HSE06+D3(BJ) predicts that Sr incorporated on the Ta sublattice (SrTa) (site 3 of 3) in tantalum selenide (TaSe2) (P-6m2) (1 in every 16 substituted) has a near-Fermi-level density of states (DOS, window half-width ≈ 0.4 eV) of 0.456 states/eV per atom. GGA-PBEsol gives niobium aluminum fluoride (NbAlF5) (C2/m) (remark: doubtful: it relaxed to a cell whose proportions differ from the given one's by over 8%) a near-Fermi-level density of states (DOS, window half-width ≈ 0.4 eV) of 0.759 states/eV per atom.